Within r2SCAN meta-GGA, PbZn₄S₃Te₂ in I4/mmm (at the lattice parameters of PbCd₄S₃Te₂) (remark: doubtful: the result may have an error that comes from the set-up or the analysis) is found to have an average Zn-site bond length (6 nearest neighbors) of 2.914 Å.
Within HSE06 hybrid DFT, ZnPb₄Te₂Se₃ in Cm is found to have an average Zn-site bond length (6 nearest neighbors) of 3.022 Å.
Within r2SCAN meta-GGA, Mg₂Al₂ZnS₆ (magnesium aluminum zinc sulfide) in C2/m is found to have an average Zn-site bond length (6 nearest neighbors) of 2.532 Å.
Within r2SCAN meta-GGA, Pb2ZnSnTe4 in P2/m is found to have an average Zn-site bond length (6 nearest neighbors) of 2.992 Å.
Within r2SCAN meta-GGA, Sn₂Zn₃Se₂Te₃ in C2/m is found to have an average Zn-site bond length (6 nearest neighbors) of 2.855 Å.
Zn₇S₅Se₂ in C2/m was studied in GGA-PBEsol, where its average Zn-site bond length (6 nearest neighbors) equals 2.552 Å.
Within r2SCAN meta-GGA, Zn3SeTe2 in C2/c is found to have an average Zn-site bond length (6 nearest neighbors) of 2.838 Å.
CaZn₅Se₆ (calcium zinc selenide) in C2/m was studied in r2SCAN meta-GGA, where its average Zn-site bond length (6 nearest neighbors) equals 2.715 Å.
Within GGA-PBEsol, Zn₃Sn₃S₄Se₂ in C2/m is found to have an average Zn-site bond length (6 nearest neighbors) of 2.609 Å.
ZnFe₂Se₄ (zinc iron selenide) in C2/m was studied in GGA-PBEsol, where its average Zn-site bond length (6 nearest neighbors) equals 2.601 Å.
brannerite-type ZnV₂O₆ was studied in GGA-PBEsol, where its average Zn-site bond length (6 nearest neighbors) equals 2.125 Å.
Pb₃Zn₂Sn₃S₈ (lead zinc tin sulfide) in Cm was studied in GGA-PBEsol, where its average Zn-site bond length (6 nearest neighbors) equals 2.688 Å.
Within HSE06 hybrid DFT, Zn₃V₂O₈ (zinc vanadium oxide) in C2/m is found to have an average Zn-site bond length (6 nearest neighbors) of 2.285 Å.